DFT results

Crystal, Symmetry, Case, Theory, Remark, Result
the gas-phase ion-pair formation e⁻ + AlMe2(O2CH) → AlMe(O2CH)⁺ + CH3⁻ + e⁻, -, -, ωB97M-V//ωB97X-D3(BJ), not checked against measurements, thermochemical threshold at 0 K 9.92 eV
"GaN:Si (P6_3mc, N_Si = 9.2×10²⁰ cm⁻³, substitutional on 2.08% of the Ga sublattice)", -, "periodic array of neutral dopants, at the undoped r2SCAN lattice, no spin-orbit coupling", r2SCAN, not checked against measurements, penetration of the Fermi level into the conduction band 1.162 eV
monoclinic HfO2, P21/c, "W on Hf's site next to interstitial H, in its lowest form at each charge", r2SCAN, not checked against measurements, defect relaxation volume in charge state -1 at E_F = E_VBM 3.9 Å³; Ω_rel for q = -1 with E_F at the conduction-band minimum 3.1 Å³
bare Ru(0001), -, "C atom (bonded to 3 H and Pt, and to Ru of the surface; one of 2 alike) of intact adsorbed Pt(MeCp)Me3, coverage 0.99 per nm²", r2SCAN ΔSCF on r2SCAN+rVV10 geometries, "its lab check passed, but had no case like this; partly dissociated, with a bond stretched by over 18%; at best metastable, as a reacted form is lower", "C 1s binding energy (referenced to the Fermi level, calibrated to one measured line) 283.72 eV"
non-crystalline SiCN hydrogenated to 39 at.% H (cell formula Si₃₆N₂₂C₂₈H₅₄), -, "reaction Si-C + HCl → Si-Cl + H-C of one molecule with one Si-C bond, at one 1.91 Å bond picked as typical, with the attacked Si bonded to 1 N and 3 C, and the leaving C to 4 Si at angles of 99°, 102° and 108° to the bond", r2SCAN+rVV10, the glass is a bond-switching model; the molecule splits at another bond first, ΔZPE of reaction (vs. free molecule + bare glass) 0.14 eV
the Σ67 (776)[1-10] symmetric tilt grain boundary in bcc Mo, -, -, r2SCAN, -, minimum Mo-Mo internuclear distance 2.40 Å
Rh5B4, P63/mmc, r2SCAN structure, r2SCAN + Boltzmann transport with a constant relaxation time, this method missed its lab check on Hall coefficients for a constant mean free path; a component's sign depends on the scattering that is assumed, "ordinary R_H at 295 K (H ∥ a, low-field limit, negative if electron-like) 4.79 ×10⁻¹⁰ m³/C; 295 K low-field ordinary Hall coefficient (B along c, electrons negative, holes positive) -0.892 ×10⁻¹⁰ m³/C; ordinary ⟨R_H⟩ (295 K, B → 0, orientation average) 2.90 ×10⁻¹⁰ m³/C"
InGaZnO₄ in a low-density amorphous state at 4.75 g/cm³, -, "O atom (bonded to 1 Ga and 2 Zn; 3.78 Å from the defect) at interstitial H (charge +1; as a hydroxyl; nearest metals Zn at 2.4 Å, Zn at 2.4 Å, Ga at 2.7 Å, In at 2.9 Å and Zn at 3.4 Å)", r2SCAN, "not checked against measurements; a learned potential made the glass; without the cell's charged background, about 0.2 eV higher per unit of positive charge; with the core hole its sign may differ", initial-state contribution to the O 1s binding energy shift from the average over O atoms in the defect-free film 0.00 eV; initial-state O 1s core-level binding energy shift relative to the same atom in the defect-free structure -0.04 eV
clean SrO-terminated (001) surface of tetragonal SrTiO₃, -, "etch step *OH + *OH → *O + H2O(g) (H2O forming from OH and a neighbouring OH; once the site has reacted with 2 HCl), 1.21 nm² cell", r2SCAN+rVV10, the initial surface may have a lower form, zero-point correction to the reaction energy to the separated products -0.10 eV
the gas-phase protolysis SnCl2 + HCOOH → Sn(HCOO)Cl + HCl, -, -, PBE0-D3(BJ)//ωB97X-D3(BJ), the same calculation in ωB97M-V missed its lab check on activation energies; the saddle lies below the separated products, enthalpic barrier at 298 K from infinitely separated reactants along the singlet reaction path 0.6 kJ/mol
amorphous oxide of In and Ga in the atomic ratio 1:1, -, "Ga atom (neighbours O at 1.89, 1.92, 1.96, 2.03 and 2.06 Å; nearest metal In at 3.09 Å; 2.54 Å from the defect) at interstitial H (charge +1; as a hydroxyl; nearest metals Ga at 2.5 Å, Ga at 2.7 Å, In at 2.7 Å, In at 2.7 Å and Ga at 2.8 Å)", r2SCAN, such values missed their lab check; a learned potential made the glass, ⁷¹Ga quadrupolar coupling constant C_Q -8.8 MHz; quadrupole asymmetry parameter η 0.46
a-SiO₂ (4.1 OH/nm²), -, "reaction [C2H3O2]* + TiCl4 → Cl* + [C2H3O2]TiCl3 at a full inhibitor layer of acetic acid (bound by AcOH + OH* → C2H3O2* + H2O; 3.4 per nm²), 1.45 nm² cell", rev-vdW-DF2//r2SCAN+rVV10, not checked against measurements; an unconfirmed saddle; one patch of a glass that a learned potential made; the slab has a lower form, transition-state energy referenced to the reactants at infinite separation 0.65 eV; activation barrier from the adsorbed state 1.31 eV
the reaction CH2CHCH2* → CH2CHCH* + H* on Co/Si-terminated CoSi(100) precovered with 13.7 Si per nm², -, 1.17 nm² cell, RPBE//rev-vdW-DF2, "not checked against measurements; the surface itself rearranges; the layer rearranges into a higher form than its reference, and a lower one may exist", "energy change of the surface reaction, each species adsorbed on its own -0.02 eV"
NCHO adsorbed on Cu(111), -, -, r2SCAN+rVV10//rev-vdW-DF2, the same calculation in rev-vdW-DF2 missed its lab check, "formation energy relative to NH₃(g), CH₄(g), H₂O(g) and H₂(g) 2.47 eV"
hydrolytic cleavage by liquid water of the Si–O bond in Si(NH₂)₃-OSiH₃ (a molecular model of SiO_xN_y), -, "3 further explicit waters, in pure water, associative path", ωB97M-V/C-PCM//B3LYP-D4, "this method missed its lab check; probably overstates the barrier, as another protonated group would leave first", Gibbs free energy of activation ΔG‡ at 25 °C for the greatest climb from the reactants or any previously reached minimum (whether or not on the path) 80.9 kJ/mol; log10 of the reaction rate per bond in 1/s from the Eyring equation for pure water at 25 °C -1.4
self-trapped holes (a peroxide at charge +2) in amorphous In-Ga-Zn oxide (In:Ga:Zn = 10:1:1), -, -, HSE06 (relaxed in HSE06), "a learned potential made the glass; not checked against measurements, and a related check on crystals missed", "standard deviation σ of the defect transition level between charge states +2 and 0, over sites at the VB top 0.13 eV; standard deviation σ of the defect transition level between charge states +2 and +1, over sites at the VB top 0.13 eV; standard deviation σ of the defect transition level between charge states +1 and 0, over sites at the VB top 0.16 eV; σ[ε(+2/0) − E_v] across sites at the VBM 0.09 eV; σ[ε(+2/+1) − E_v] across sites at the VBM 0.09 eV; σ[ε(+1/0) − E_v] across sites at the VBM 0.14 eV"